DFT results

cubic STO, -1% uniaxial strain along [110]; GGA-PBEsol (remark: doubtful); reciprocal of the direction-averaged inverse hole effective mass 1.113 m₀
orthorhombic Al1 In1 O4 Zn1 in Imma; r2SCAN meta-GGA (remark: doubtful); reciprocal of the direction-averaged inverse hole effective mass 1.551 m₀
cubic BTO in Pm-3m, -1.2% uniaxial strain along [110]; r2SCAN meta-GGA (remark: doubtful); reciprocal of the direction-averaged inverse hole effective mass 1.184 m₀
tetragonal Mg2 O6 Sn1 Ti1 in P4/mmm; GGA-PBEsol; reciprocal of the direction-averaged inverse hole effective mass 1.323 m₀
anti-CdCl2-type Cs2O in R-3m, -3.6% biaxial strain in the (0001) plane; WC (remark: doubtful); reciprocal of the direction-averaged inverse hole effective mass 2.164 m₀
Ga1 In1 Se2, nanosheet; GLLB-SC; reciprocal of the direction-averaged inverse hole effective mass 3.414 m₀
WMoO4 in P-3m1; DFT-LDA; reciprocal of the direction-averaged inverse hole effective mass 0.520 m₀
Ca3SO6 in Cmcm, at 2 GPa; DFT-LDA (remark: doubtful); reciprocal of the direction-averaged inverse hole effective mass 1.451 m₀